Calculated properties

formula; system; functional; remark; net Sc growth per cycle (100 °C) [atoms/nm²]
thermal ALD of ScSi on Sc/Si-terminated ScSi(010) (axes c < a < b) from ScCl3, then SiHCl3, then H2; doses: 10 Pa for 2 s then 100 Pa for 10 s then 100 Pa for 10 s, with 5 s purges; a mean-field microkinetic model on rev-vdW-DF2 (worse than guessing on published processes); "this model missed its lab check; the model has no silicide that is richer in Si; some by-products' volatility is assumed; saturation is unsure, as dense layers rebuild the surface; no growth of ScSi, with solid ScCl3 favoured; that may be false, as this functional puts deposition too far uphill; growth may be false, as a reactant would probably just condense"; 0.00